First-principles data

Crystal, Case, Functional, Remark, Desorption energy (E_des) [eV]
H/GaN(0001), "reaction H* → H(g) (desorption of a radical) at a surface Ga atom, H coverage of 3/4 monolayer, surface supercell of 1.05 nm²", RPBE//r²SCAN+rVV10, not checked against measurements, 3.33
4H-SiC(000-1):H, "reaction H* → H(g) (desorption of a radical) at a surface C atom, 0.98 nm² supercell", RPBE//r²SCAN+rVV10, not checked against measurements, 4.25
otherwise clean GaAs(001) with the β2(2×4) reconstruction, "reaction In(CH3)2* → InCH3* + CH3(g) (desorption of a radical) at a surface As atom at the trench's edge, 2.55 nm² supercell", rev-vdW-DF2//r²SCAN+rVV10, not checked against measurements; the surface rearranged as it relaxed, 2.54
otherwise clean GaAs(111)B-2×2, "reaction Cl* → Cl(g) (desorption of a radical) at a surface As adatom, a neighbouring As bears nothing, 1.66 nm² cell", r²SCAN+rVV10, not checked against measurements, 1.55
AlN(0001) surface with spectator H adatoms away from the reaction site, "reaction C2H5* → C2H5(g) (desorption of a radical) at a surface Al atom, 3/4 ML H, with an H-terminated Al neighbour, 1.00 nm² supercell", r²SCAN+rVV10, not checked against measurements, 3.68